{"formula": "NiFe", "sg": "Pm-3m", "lab value": "NiFe (tetrataenite, P4/mmm): density = 8.275 g/cm³ (calculated from cell)", "xc": "PBEsol", "remark": "doubtful", "mass density [g cm⁻³]": 8.516}
{"formula": "Sb2Se3", "sg": "Pnma", "case": "-2% biaxial strain in the (100) plane", "xc": "PBE+D3(BJ)", "energy relative to the unstrained structure [meV per atom]": 5.661, "mean in-plane stress σ_∥ (positive = tensile) [GPa]": -1.709}
{"formula": "monoclinic InAuS₃", "sg": "C2/c", "case": "-2.4% biaxial strain in the (100) plane", "xc": "PET-OMAD-S (machine-learned potential)", "energy relative to the unstrained structure [meV per atom]": 5.000, "mean in-plane stress σ_∥ (positive = tensile) [GPa]": -1.614}
{"formula": "tetragonal ordered AlP₀.₇₅As₀.₂₅", "sg": "I4̄2m", "case": "+1% biaxial strain in the (001) plane", "xc": "rSCAN", "hole effective mass (harmonic mean over directions) [m_0]": 0.357, "energy relative to the unstrained structure [meV per atom]": 1.697, "mean in-plane stress σ_∥ (positive = tensile) [GPa]": 1.309}